DFT results

Within r²SCAN + a Boltzmann size-effect model, beta′-AgZn (Pm-3m) ((001) top surface, current along [100], single crystal with fully diffuse surfaces) (remark: not checked against measurements; its bulk resistivity comes from a calculation that missed its lab check) is found to have a resistivity of a 5 nm wide square wire at 295 K of 19.3 μΩ·cm, a resistivity of a 10 nm wide square wire at 295 K of 12.4 μΩ·cm and a resistivity of a 20 nm wide square wire at 295 K of 8.92 μΩ·cm.
Within r²SCAN+SOC + a Boltzmann size-effect model, Li1 Pd1 (P-6m2) (orientation-averaged, single crystal, diffuse surface scattering (p = 0)) (remark: not checked against measurements; its bulk resistivity comes from a calculation that missed its lab check) is found to have a resistivity of a 5 nm wide square wire at 295 K of 42.0 μΩ·cm, a resistivity of a 10 nm wide square wire at 295 K of 23.4 μΩ·cm, a resistivity of a 20 nm wide square wire at 295 K of 13.9 μΩ·cm and a resistivity of a 50 nm wide square wire at 295 K of 8.17 μΩ·cm.
Within PBEsol + a Boltzmann size-effect model, ScNi2Ga (Fm-3m) (averaged over orientations, single crystal with fully diffuse surfaces) (remark: not checked against measurements; its bulk resistivity comes from a calculation that missed its lab check) is found to have a resistivity of a 5 nm wide square wire at 295 K of 37.7 μΩ·cm, a resistivity of a 10 nm wide square wire at 295 K of 28.2 μΩ·cm, a resistivity of a 20 nm wide square wire at 295 K of 23.5 μΩ·cm and a resistivity of a 50 nm wide square wire at 295 K of 21.0 μΩ·cm.
Within r²SCAN + a Boltzmann size-effect model, rock-salt niobium(IV) carbide (Fm-3m) ((111) single crystal, transport along [10-1], fully diffuse surface scattering (p = 0)) (remark: not checked against measurements; its bulk resistivity comes from a calculation that missed its lab check) is found to have a resistivity of a 5 nm wide square wire at 295 K of 38.9 μΩ·cm, a resistivity of a 10 nm wide square wire at 295 K of 31.3 μΩ·cm and a resistivity of a 20 nm wide square wire at 295 K of 27.8 μΩ·cm.
N1 P1 V3 (Cmcm) (single-crystalline, (110) top surface, in-plane current with I ⟂ [1-10], specularity parameter p = 0 at all surfaces) was studied in r²SCAN + a Boltzmann size-effect model (remark: not checked against measurements; its bulk resistivity comes from a calculation that missed its lab check; the mean free path is too short for Boltzmann transport to be reliable), where its resistivity of a 5 nm wide square wire at 295 K equals 65.9 μΩ·cm, its resistivity of a 10 nm wide square wire at 295 K equals 58.5 μΩ·cm and its resistivity of a 20 nm wide square wire at 295 K equals 55.0 μΩ·cm.
Cu1 In1 Pt2 (P4/mmm) (orientation-averaged, single crystal, diffuse surface scattering (p = 0)) was studied in PBEsol + a Boltzmann size-effect model (remark: not checked against measurements; its bulk resistivity comes from a calculation that missed its lab check), where its resistivity of a 5 nm wide square wire at 295 K equals 39.6 μΩ·cm, its resistivity of a 10 nm wide square wire at 295 K equals 23.8 μΩ·cm, its resistivity of a 20 nm wide square wire at 295 K equals 15.6 μΩ·cm and its resistivity of a 50 nm wide square wire at 295 K equals 10.7 μΩ·cm.
Within r²SCAN + a Boltzmann size-effect model, La1 Ni2 Si1 (R-3m) (orientation-averaged, single crystal, diffuse surface scattering (p = 0)) (remark: not checked against measurements; its bulk resistivity comes from a calculation that missed its lab check) is found to have a resistivity of a 5 nm wide square wire at 295 K of 55.9 μΩ·cm, a resistivity of a 10 nm wide square wire at 295 K of 39.3 μΩ·cm, a resistivity of a 20 nm wide square wire at 295 K of 31.0 μΩ·cm and a resistivity of a 50 nm wide square wire at 295 K of 26.3 μΩ·cm.
Within PBEsol + a Boltzmann size-effect model, Au2 Nb1 (P6/mmm) ((10-11) single crystal, transport along [-12-10], fully diffuse surface scattering (p = 0)) (remark: not checked against measurements; its bulk resistivity comes from a calculation that missed its lab check; the phonons aren't converged; the lattice has imaginary phonons at 295 K in one or more functionals) is found to have a resistivity of a 5 nm wide square wire at 295 K of 74.6 μΩ·cm, a resistivity of a 10 nm wide square wire at 295 K of 50.0 μΩ·cm and a resistivity of a 20 nm wide square wire at 295 K of 37.1 μΩ·cm.
Within r²SCAN + a Boltzmann size-effect model, TiRe (Pm-3m) ((110) top surface, current along [001], single crystal with fully diffuse surfaces) (remark: not checked against measurements; its bulk resistivity comes from a calculation that missed its lab check) is found to have a resistivity of a 5 nm wide square wire at 295 K of 19.3 μΩ·cm, a resistivity of a 10 nm wide square wire at 295 K of 12.8 μΩ·cm and a resistivity of a 20 nm wide square wire at 295 K of 9.49 μΩ·cm.
Mg (magnesium metal) (I4/mmm) (single-crystalline, (100) top surface, in-plane current with I ⟂ [001], specularity parameter p = 0 at all surfaces) was studied in r²SCAN + a Boltzmann size-effect model (remark: not checked against measurements; in this method it relaxed into a higher symmetry; the lattice has imaginary phonons at 295 K in one or more functionals), where its resistivity of a 5 nm wide square wire at 295 K equals 18.9 μΩ·cm, its resistivity of a 10 nm wide square wire at 295 K equals 11.1 μΩ·cm and its resistivity of a 20 nm wide square wire at 295 K equals 7.15 μΩ·cm.
Within r²SCAN + a Boltzmann size-effect model, beta-brass (CuZn) (Pm-3m) (averaged over orientations, single crystal with fully diffuse surfaces) (remark: not checked against measurements; its bulk resistivity comes from a calculation that missed its lab check) is found to have a resistivity of a 5 nm wide square wire at 295 K of 17.8 μΩ·cm, a resistivity of a 10 nm wide square wire at 295 K of 10.8 μΩ·cm, a resistivity of a 20 nm wide square wire at 295 K of 7.27 μΩ·cm and a resistivity of a 50 nm wide square wire at 295 K of 5.14 μΩ·cm.
Within r²SCAN + a Boltzmann size-effect model, Co2 Si2 Y1 (I4/mmm) ((111) single crystal, transport along [1-10], fully diffuse surface scattering (p = 0)) (remark: not checked against measurements; its bulk resistivity comes from a calculation that missed its lab check) is found to have a resistivity of a 5 nm wide square wire at 295 K of 51.7 μΩ·cm, a resistivity of a 10 nm wide square wire at 295 K of 34.2 μΩ·cm and a resistivity of a 20 nm wide square wire at 295 K of 25.1 μΩ·cm.
Within r²SCAN + a Boltzmann size-effect model, CrB-type yttrium monosilicide (single-crystalline, (011) top surface, in-plane current with I ⟂ [100], specularity parameter p = 0 at all surfaces) (remark: not checked against measurements; its bulk resistivity comes from a calculation that missed its lab check) is found to have a resistivity of a 5 nm wide square wire at 295 K of 104 μΩ·cm, a resistivity of a 10 nm wide square wire at 295 K of 68.0 μΩ·cm and a resistivity of a 20 nm wide square wire at 295 K of 50.4 μΩ·cm.
Within RPBE + a Boltzmann size-effect model, Rh3 V1 (Pm-3m) (orientation-averaged, single crystal, diffuse surface scattering (p = 0)) (remark: not checked against measurements; its bulk resistivity comes from a calculation that missed its lab check) is found to have a resistivity of a 5 nm wide square wire at 295 K of 30.5 μΩ·cm, a resistivity of a 10 nm wide square wire at 295 K of 21.2 μΩ·cm, a resistivity of a 20 nm wide square wire at 295 K of 16.5 μΩ·cm and a resistivity of a 50 nm wide square wire at 295 K of 13.7 μΩ·cm.
C40 tantalum disilicide (P6_222) (single-crystalline, (10-11) top surface, in-plane current with I ⟂ [-12-10], specularity parameter p = 0 at all surfaces) was studied in r²SCAN + a Boltzmann size-effect model (remark: not checked against measurements; its bulk resistivity comes from a calculation that missed its lab check), where its resistivity of a 5 nm wide square wire at 295 K equals 71.4 μΩ·cm, its resistivity of a 10 nm wide square wire at 295 K equals 48.1 μΩ·cm and its resistivity of a 20 nm wide square wire at 295 K equals 36.3 μΩ·cm.
Within RPBE + a Boltzmann size-effect model, Ir1 Li1 (P-6m2) (orientation-averaged, single crystal, diffuse surface scattering (p = 0)) (remark: not checked against measurements; its bulk resistivity comes from a calculation that missed its lab check) is found to have a resistivity of a 5 nm wide square wire at 295 K of 1460 μΩ·cm, a resistivity of a 10 nm wide square wire at 295 K of 908 μΩ·cm, a resistivity of a 20 nm wide square wire at 295 K of 639 μΩ·cm and a resistivity of a 50 nm wide square wire at 295 K of 490 μΩ·cm.